Calculated properties

## CaLaCo4As4 (P4/mmm)
DFT (LDA) results
remark: doubtful: it includes the strain energy of another functional's geometry
ΔEf: -0.70 eV per atom

## L12 Al₃Ti (Pm3̄m)
BLYP results
remark: doubtful: it includes the strain energy of another functional's geometry
ΔEf: -0.36 eV per atom
lab value: Al3Ti (I4/mmm): formation enthalpy = -149.6 kJ/mol (from fcc Al and alpha-Ti)

## Br₆Mg₂V (C2/m), freestanding sheet, layer number N = 1
rev-vdW-DF2 results
ΔEf: -1.48 eV per atom

## AlN₇Sc₆ (R3̄m)
optB86b-vdW results
remark: doubtful: it includes the strain energy of another functional's geometry
ΔEf: -2.03 eV per atom

## AlAs₄GaSr₃ (Cm)
rMS-RPBEl results
remark: doubtful: it includes the strain energy of another functional's geometry
ΔEf: -0.88 eV per atom

## Al₃As₂InNP (Pmm2)
DFT-HSE06 results
remark: doubtful: it includes the strain energy of another functional's geometry
ΔEf: -0.54 eV per atom

## O₈Si₂SnTi (Pmmm)
MACE-MPA-0 (machine-learned potential) results
ΔEf: -2.47 eV per atom

## Al₂PZr₆ (P6̄2m)
LAK results
remark: doubtful: it includes the strain energy of another functional's geometry
ΔEf: -0.67 eV per atom

## Sn2SiN4 (Imma)
DFT (LDA) results
remark: doubtful: it includes the strain energy of another functional's geometry
ΔEf: -0.46 eV per atom

## Mg₂SSe₄Zn₃ (R3m)
PET-OMat-S (machine-learned potential) results
ΔEf: -0.93 eV per atom

## Ga₂Pd₂YZn (P3̄m1)
mBEEF results
remark: doubtful: it includes the strain energy of another functional's geometry
ΔEf: -0.79 eV per atom

## ordered In₀.₄Al₀.₆Sb (I4̄m2)
DFT-PBEsol results
ΔEf: -0.09 eV per atom

## CaCu₂O₄ (Pmna)
TPSS results
remark: doubtful: it includes the strain energy of another functional's geometry
ΔEf: -1.24 eV per atom

## AlBaPdSi₂ (I4̄m2)
DFT-r2SCAN results
ΔEf: -0.55 eV per atom

## GaHf₆Sb₂ (P6̄2m)
DFT-PBEsol results
ΔEf: -0.54 eV per atom

## Co₄Fe₈GeSi₃ (P4̄3m)
MACE-MPA-0 (machine-learned potential) results
ΔEf: -0.28 eV per atom

## Cd₅HgS₃Se₃ (Cm)
DFT-r2SCAN results
ΔEf: -0.68 eV per atom

## P₂Zn (Pna2₁)
PET-OMat-S+D3(BJ) (machine-learned potential) results
ΔEf: -0.20 eV per atom
lab value: P2Zn (tetragonal, P41212): formation enthalpy = -101.7 kJ/mol (298 K)

## Al₂Ga₃InP₆ (C2)
BEEF-vdW results
remark: doubtful: it includes the strain energy of another functional's geometry
ΔEf: -0.46 eV per atom

## AlPt₅ (P4/mmm)
DFT-PBEsol results
ΔEf: -0.39 eV per atom

## AuCu₅ (P6̄2m)
DFT-HSE06 results
remark: doubtful: it includes the strain energy of another functional's geometry
ΔEf: -0.02 eV per atom

## O₈SiW₃ (C222)
rev-vdW-DF2 results
remark: doubtful: it includes the strain energy of another functional's geometry
ΔEf: -2.06 eV per atom

## GePbRb₂Se₄Sn (Cm)
DFT (LDA) results
remark: doubtful: it includes the strain energy of another functional's geometry
ΔEf: -0.74 eV per atom

## CeO (Fm3̄m)
GAM results
ΔEf: -2.55 eV per atom

## Cl₄CrRb₂ (I4/mmm)
SevenNet-0 (machine-learned potential) results
ΔEf: -1.66 eV per atom

## IrNb₂PdSi₂ (Pmc2₁)
DFT (LDA) results
remark: doubtful: it includes the strain energy of another functional's geometry
ΔEf: -0.81 eV per atom

## AtFRa (P4/nmm)
r2SCAN+rVV10+SOC results
remark: doubtful: it includes the strain energy of another functional's geometry
ΔEf: -2.94 eV per atom

## Ge₂S₅SeTe (Cm)
DFT-HSE06 results
remark: doubtful: it includes the strain energy of another functional's geometry
ΔEf: -0.03 eV per atom

## BaScSi (P4/nmm)
DFT-HSE06 results
remark: doubtful: it includes the strain energy of another functional's geometry
ΔEf: -0.54 eV per atom

## Mg3Y4Bi (R-3m)
PET-MAD-S 1.6 (machine-learned potential) results
ΔEf: -0.31 eV per atom

## Al₅Co₂Ir₃ (C2/m)
MACE-MPA-0 (machine-learned potential) results
ΔEf: -0.81 eV per atom

## InN₇Sc₆ (I4/mmm)
DFT-HSE06 results
ΔEf: -1.75 eV per atom